DFT results

* Hf<sub>0.5</sub>Zr<sub>0.5</sub>O<sub>2</sub> in the tetragonal P42/nmc structure with La replacing 12.5% of the cations, charge-balanced by vacancies on 3.12% of the O sites, epitaxially strained to the (111) plane of the polar phase at -2% biaxial strain, in its own lowest-energy orientation, single Hf<sub>14</sub>Zr<sub>14</sub>La<sub>4</sub>O<sub>62</sub> SQS: r²SCAN+rVV10 (remark: this method missed its lab check; the tetragonal cell is distorted, and is tetragonal only on average) energy relative to the antipolar Pbca film -31.7 meV per formula unit